Computed values

| compound | space group | case | functional | mean atomic volume [Å³ per atom] |
|---|---|---|---|---|
| V4Fe2NiPtSn4 | I-4, #82 | - | MACE-MPA-0 (machine-learned potential) | 17 |
| RhCo3 | P-6m2, #187 | -1% axial strain in the [0001] direction | CHGNet 0.3.0 (machine-learned potential) | 12 |
| Ta3Ni | Cmmm, #65 | under 8 GPa | r²SCAN | 16 |
| WGe2 | I4/mmm | - | GGA-PBEsol | 15 |